HSE06 run on monoclinic HfO2 in P21/c, Mn on Hf's site, in its lowest form at each charge (remark: the supercell may bias an open shell's anisotropy; not checked against measurements) finished: slope of the formation energy with tensile biaxial strain in the (001) plane (charge -1, Fermi level at the valence band top) = 11 meV/%, slope of the formation energy with tensile strain under uniaxial stress along [100] (charge -1, Fermi level at the valence band top) = -36 meV/%
DD-r²SCAN run on anatase titanium dioxide, chromium-on-titanium substitution (Cr_Ti), most stable geometry for each charge state (remark: the supercell may bias an open shell's anisotropy; not checked against measurements) finished: slope of the formation energy with tensile biaxial strain in the (001) plane (charge -1, Fermi level at the valence band top) = -87 meV/%, slope of the formation energy with tensile strain under uniaxial stress along [100] (charge -1, Fermi level at the valence band top) = -35 meV/%
DD-r²SCAN run on IGZO (InGaZnO₄) in P2/m, vanadium-on-gallium substitution, cations ordered, energetically most favourable configuration at each charge (remark: the supercell may bias an open shell's anisotropy; not checked against measurements) finished: slope of the formation energy with tensile biaxial strain in the (001) plane (charge 0) = -19 meV/%, slope of the formation energy with tensile strain under uniaxial stress along [100] (charge 0) = 1 meV/%
r2SCAN run on m-zirconia, chromium-on-zirconium substitution (Cr_Zr), most stable geometry for each charge state (remark: the supercell may bias an open shell's anisotropy; not checked against measurements) finished: slope of the formation energy with tensile biaxial strain in the (001) plane (charge -1, Fermi level at the valence band top) = 81 meV/%, slope of the formation energy with tensile strain under uniaxial stress along [100] (charge -1, Fermi level at the valence band top) = -28 meV/%